Simulation summary

At the AM05 level, NiSnGe (F-43m) shows an energy relative to the composition-weighted average of NiSn2 and NiGe2 in their Fm-3m forms of 30.92 meV atom⁻¹.